DFT results

monoclinic InSbS4 (space group P2/m) by r2SCAN+rVV10 -> vibrational free energy (50 K) 38 meV/atom, vibrational free energy (100 K) 34 meV/atom, vibrational free energy (200 K) 18 meV/atom, vibrational free energy (298 K) -8 meV/atom, vibrational free energy (600 K) -130 meV/atom, vibrational free energy (1000 K) -351 meV/atom
Ba2CaMoO6 (space group Fm-3m), holes by HSE06 + spin-orbit coupling -> highest power factor over relaxation time (300 K) 35 ×10¹⁰ W/(m K² s), highest power factor over relaxation time (600 K) 57 ×10¹⁰ W/(m K² s), highest power factor over relaxation time (900 K) 65 ×10¹⁰ W/(m K² s)
monoclinic RbCr3S5 (space group C2/m), T = 300 K by r2SCAN -> cubic forces at classical thermal displacements percent of harmonic 16, four phonon percent of heat carrying phonons scattering 8, tunnelling percent of conductivity 3
monoclinic AgInW2O8 (silver indium tungsten oxide) (space group P2/c), valence-band holes by r2SCAN + spin-orbit coupling (remark: The holes are so heavy that they may hop rather than move in bands, which the calculation assumes) -> Seebeck coefficient at 600 K (doping 1e+18 per cm³) 836 μV/K, Seebeck coefficient at 600 K (doping 1e+19 per cm³) 637 μV/K, Seebeck coefficient at 600 K (doping 1e+20 per cm³) 439 μV/K, Seebeck coefficient at 600 K (doping 1e+21 per cm³) 242 μV/K